Computed values

Nb2MnVPt4 (Cmmm, no. 65) by SevenNet-l3i5 (machine-learned potential) => Hill-averaged shear modulus GH 59.99 GPa, aggregate Young's modulus Y (VRH) 164.4 GPa, ν_VRH 0.370, longitudinal sound velocity vl (polycrystalline) 4.500 km/s, polycrystalline transverse sound velocity 2.044 km/s, Debye temperature (elastic) 275.2 K
ordered Zn0.4Cd0.6Te (I-4m2, no. 119) by PET-OMat-S (machine-learned potential) => Hill-averaged shear modulus GH 15.94 GPa, aggregate Young's modulus Y (VRH) 41.83 GPa, elastic stiffness c11 61.34 GPa, elastic stiffness c12 18.13 GPa, elastic stiffness c13 30.99 GPa, elastic stiffness c33 51.35 GPa
MgBi2 (I4122, no. 98) by LDA => Hill-averaged shear modulus GH 10.87 GPa, aggregate Young's modulus Y (VRH) 29.42 GPa, elastic stiffness c11 39.62 GPa, elastic stiffness c12 35.57 GPa, elastic stiffness c13 24.06 GPa, elastic stiffness c33 53.45 GPa
ordered TiSi0.25Ge0.75 (Cm, no. 8) by PET-MAD-S 1.6 (machine-learned potential) => Hill-averaged shear modulus GH 70.46 GPa, aggregate Young's modulus Y (VRH) 178.1 GPa, frequency of the highest optical mode at Γ in the computed cell 361.2 1/cm, alloy formation enthalpy from the Cmcm parent compounds TiSi and TiGe 10.12 meV/atom, ν_VRH 0.264, longitudinal sound velocity vl (polycrystalline) 6.169 km/s
Ba3La4O9 (R3, no. 146) by PBEsol => Hill-averaged shear modulus GH 31.07 GPa, aggregate Young's modulus Y (VRH) 84.13 GPa, elastic stiffness c11 148.0 GPa, elastic stiffness c12 83.90 GPa, elastic stiffness c13 61.31 GPa, elastic stiffness c33 154.7 GPa
NbPtAl (F-43m, no. 216) by PBEsol => Hill-averaged shear modulus GH 78.04 GPa, aggregate Young's modulus Y (VRH) 204.5 GPa, elastic stiffness c11 261.1 GPa, elastic stiffness c12 138.5 GPa, elastic stiffness c44 91.70 GPa, ν_VRH 0.310
InPO4 (I-4, no. 82) by PBEsol => Hill-averaged shear modulus GH 8.71 GPa, aggregate Young's modulus Y (VRH) 22.36 GPa, elastic stiffness c11 34.92 GPa, elastic stiffness c12 0.46 GPa, elastic stiffness c13 15.20 GPa
Ni4MgIn5Sn2 (P-42m, no. 111) by PET-OMat-S (machine-learned potential) => Hill-averaged shear modulus GH 31.94 GPa, aggregate Young's modulus Y (VRH) 83.89 GPa, frequency of the highest optical mode at Γ in the computed cell 220.0 1/cm, alloy formation enthalpy from the P-43m parent compounds Ni4Mg3In5 and Ni4In5Sn3 -2.761 meV/atom, ν_VRH 0.313, longitudinal sound velocity vl (polycrystalline) 3.985 km/s